Simulation summary

[PBE] GdNbN2 [P63/mmc]: shear modulus of elasticity = 145.3 GPa, tensile modulus = 359 GPa
[r2SCAN] Ni₂GaGe [P2₁]: shear modulus of elasticity = 54 GPa, tensile modulus = 146 GPa